t-ZrO2 (001) slab in vacuum (P42/nmc, 4 cation layers), indexed on a 3.6 × 3.6 × 5.2 Å cell, with 2 H2O taken up on each face per 26 Å² cell by r²SCAN+rVV10 (remark: not checked against measurements; the film left that phase as it relaxed, and what it became depends on the search) -> surface excess energy per unit area relative to the parent crystal and gaseous H2O at 0 K, averaged over both sides -0.186 J/m², total energy referenced to the bulk monoclinic (P21/c) crystal and isolated H2O molecules at T = 0 K -14.0 meV per cation
a free-standing (011) film of 8 cation layers cut from polar orthorhombic (Pca21) Hf0.5Zr0.5O2, polar axis c, Hf and Zr in alternate planes, with 2 × (OH⁻ added on the positive face and H⁺ added on the negative face) per 37 Å² cell by one-shot HSE06 on r²SCAN+rVV10 orbitals and geometries (remark: not checked against measurements; includes the effect of the field from its faces' net charge) -> surface excess energy per unit area relative to the parent crystal and gaseous H2O at 0 K, averaged over both sides 1.063 J/m², total energy referenced to the bulk monoclinic (P21/c) crystal and isolated H2O molecules at T = 0 K 377.0 meV per cation
polar o-phase (Pca21) HfO2 (001) film with 6 layers of metal ions and vacuum on both sides, polar axis c, with 2 × (O replaced by 2 F) on each face per 26 Å² cell, faces named by its polarization as cut by one-shot HSE06 on r²SCAN+rVV10 orbitals and geometries (remark: not checked against measurements; the film left that phase as it relaxed, and what it became depends on the search) -> surface excess energy per unit area, averaged over the top and bottom surfaces and referenced to the crystal and free HF and H2O at 0 K -1.532 J/m², relative energy ΔE with the bulk m-phase (P21/c) and isolated HF and H2O at 0 K as reference states -345.6 meV per cation
2-cation-layer free-standing (10-10) slab of hexagonal wurtzite ZnO (P63mc), bare by one-shot HSE06 on r²SCAN+rVV10 orbitals and geometries (remark: not checked against measurements; the film left that phase as it relaxed, and what it became depends on the search) -> slab energy in excess of the bulk crystal divided by the total area of both surfaces 0.912 J/m², formation energy E_f with respect to bulk wurtzite (P63mc) 478.1 meV per cation
unsupported (-201) thin film of β-phase (C2/m) Ga2O3 with a thickness of 4 cation layers, indexed on a 12.2 × 3.0 × 5.8 Å cell, bare by PBEsol on r²SCAN+rVV10 geometries (remark: not checked against measurements; the film left that phase as it relaxed, and what it became depends on the search) -> slab energy in excess of the bulk crystal divided by the total area of both surfaces 0.929 J/m², energy relative to the bulk β (C2/m) phase 325.0 meV per cation, absolute vacuum-level difference between the two surfaces 0.00 eV